Calculated properties

Formula & Space group & Functional & Formation energy relative to the convex hull [meV per atom] & Cohesive energy [eV/atom] & Theoretical density [g/cm³] \\
\hline
BaTi(PO4)2 & P-3m1 & r2SCAN meta-GGA & 18 & 5.97 & 3.68 \\